Relaxed structures from a DFT study of W on In's site next to a vacancy of In in InGaZnO4 (P2/m); Ga and Zn ordered in rows, on the In site with 6 O at a mean 2.19 Å and the In site with 6 O at a mean 2.19 Å

They can include metastable forms, forms that only their symmetry keeps from distorting, and reference structures, such as a clean host or a free molecule. Many lattices were held, and may come from another functional. Learned potentials proposed many of the starting structures, and made any amorphous part.

A supercell with the defect (24 Ga, 22 In, 96 O, 1 W and 24 Zn atoms, charge -1, net moment 1 μB), relaxed in HSE06:
167
Lattice="-6.6269 -7.6318 8.5523 -6.6422 7.5823 -8.6074 -3.3892 -9.5682 -8.6349" pbc="T T T"
O -9.971 -1.937 -14.911
Ga -8.356 -2.923 -14.711
O -13.352 -5.813 -12.833
O -6.695 -5.784 -12.782
O -8.359 -2.923 -12.775
O -10.008 -0.058 -12.782
O -9.994 -5.782 -12.659
O -11.647 -2.933 -12.684
O -8.318 2.825 -12.661
In -11.678 -4.863 -11.693
In -8.359 -4.84 -11.66
In -10.013 -1.972 -11.671
In -6.689 -1.962 -11.649
In -8.344 0.906 -11.648
O -11.719 -6.747 -10.657
O -6.713 -3.884 -10.657
O -8.369 -1.02 -10.668
O -10.023 -3.873 -10.555
O -8.343 -6.713 -10.548
Ga -15 -6.785 -8.684
Zn -11.683 -6.728 -8.695
Zn -5.037 -6.73 -8.679
Zn -6.685 -3.871 -8.664
Zn -8.327 -0.998 -8.678
Ga -13.396 -9.639 -8.628
Ga -8.386 -6.742 -8.627
Ga -10.029 -3.874 -8.626
Ga -5.016 -1.003 -8.589
Ga -6.674 1.853 -8.579
O -13.393 -7.753 -8.449
O -6.766 -7.712 -8.41
O -8.432 -4.854 -8.409
O -10.059 -1.99 -8.429
O -6.718 3.744 -8.432
O -9.992 -7.635 -8.257
O -11.63 -4.784 -8.289
O -4.957 -4.795 -8.333
O -6.628 -1.92 -8.315
O -8.282 0.936 -8.316
O -13.385 -9.616 -6.458
O -6.725 -9.604 -6.451
O -15.035 -6.777 -6.494
O -11.689 -1.021 -6.522
O -5.019 -0.997 -6.516
O -6.675 1.846 -6.497
O -9.966 -9.551 -6.356
O -8.383 -6.746 -6.446
O -4.949 -6.679 -6.367
O -10.041 -3.852 -6.436
O -3.401 -3.869 -6.448
O -6.61 -3.847 -6.428
O -9.941 1.884 -6.385
O -8.337 4.683 -6.433
O -11.618 -6.658 -6.314
O -13.252 -3.82 -6.3
O -8.255 -0.958 -6.338
O -4.934 4.754 -6.262
Ga -8.341 -10.521 -6.187
Ga -9.996 -7.66 -6.174
Zn -11.676 -10.543 -6.097
Zn -5.035 -10.529 -6.059
Zn -13.323 -7.681 -6.08
Zn -6.678 -7.665 -6.084
Ga -3.353 -7.648 -6.105
Ga -11.631 -4.779 -6.127
Zn -8.33 -4.804 -6.097
Ga -5.002 -4.792 -6.13
Zn -9.958 -1.911 -6.136
Ga -6.621 -1.941 -6.133
Ga -8.289 0.933 -6.1
Zn -4.973 0.926 -6.056
Zn -3.351 -1.932 -6.033
Zn -6.646 3.753 -5.991
O -6.434 -2.05 -4.304
O -8.293 1.147 -4.265
O -8.349 -10.525 -4.234
O -10.006 -7.666 -4.225
O -11.622 -4.755 -4.159
O -5.019 -4.81 -4.206
O -13.191 -1.898 -4.167
O -9.994 -13.4 -4.125
O -11.647 -10.533 -4.103
O -13.295 -7.661 -4.093
O -6.651 -7.643 -4.099
O -8.338 -4.771 -4.124
O -10.378 -1.86 -4.137
O -3.311 -1.913 -4.058
O -11.579 0.768 -4.063
O -4.923 0.955 -4.101
In -11.666 -12.456 -3.108
In -8.342 -12.445 -3.139
In -9.996 -9.578 -3.117
In -6.686 -9.565 -3.111
In -11.645 -6.723 -3.088
In -8.33 -6.688 -3.123
In -5.03 -6.676 -3.069
In -13.312 -3.86 -3.083
In -3.385 -3.825 -3.072
In -6.726 -3.741 -3.092
W -11.556 -1.002 -3.07
In -5.077 -0.978 -3.085
In -1.696 -0.978 -3.052
In -9.888 1.805 -3.086
In -6.665 1.807 -3.064
In -9.956 -3.842 -3.04
In -3.336 1.874 -3.027
O -11.675 -14.392 -2.117
O -6.715 -11.487 -2.107
O -8.353 -8.616 -2.117
O -10.01 -5.787 -2.088
O -3.375 -5.74 -2.06
O -11.693 -2.757 -2.064
O -8.35 -14.371 -2.027
O -9.982 -11.496 -2.005
O -11.642 -8.635 -1.987
O -5.028 -8.602 -1.965
O -13.292 -5.755 -1.985
O -6.681 -5.73 -1.988
O -5.024 -2.909 -2.044
O -6.447 0.082 -1.973
O -8.385 -3.091 -1.915
O -1.681 -2.865 -1.94
O -10.36 -0.032 -1.917
O -3.274 -0.018 -1.924
Ga -9.996 -11.499 -0.061
Zn -6.686 -11.471 -0.132
Zn -8.324 -8.614 -0.136
Zn -9.961 -5.762 -0.102
Ga -6.681 -5.738 -0.065
Zn -3.348 -5.727 -0.069
Ga -8.353 -2.907 -0.062
Zn -5.002 -2.876 -0.082
Zn -13.265 -0.077 -0.096
Zn -6.662 -0.03 -0.104
Ga -5.042 -8.602 -0.029
Zn -11.642 -2.909 -0.04
Ga -1.685 -2.874 0.009
Ga -3.34 -0.025 0
O -8.384 -12.486 0.149
O -10.019 -9.619 0.131
O -11.678 -6.743 0.122
O -9.948 -15.302 0.204
O -5.083 -6.715 0.152
O -6.72 -3.872 0.229
O -8.403 -1.021 0.172
O -1.707 -0.991 0.203
O -6.636 -9.545 0.277
O -8.253 -6.685 0.293
O -9.956 -3.832 0.326
O -3.283 -3.784 0.311
O -11.597 -0.992 0.38
O -4.924 -0.951 0.363
O -6.677 -5.774 2.19
O -8.352 -2.903 2.157
O -8.236 -8.578 2.288
O -9.865 -5.724 2.255
O -4.915 -2.844 2.286
Zn -8.329 -12.421 2.51
Ga -6.623 -9.527 2.46
Ga -8.266 -6.695 2.463
Zn -4.983 -6.686 2.514
Ga -9.934 -3.841 2.463
Zn -6.643 -3.824 2.508
Ga -3.307 -3.817 2.472
O -8.249 -6.707 4.423
In -6.619 -5.733 5.513
O -6.529 -7.784 6.463
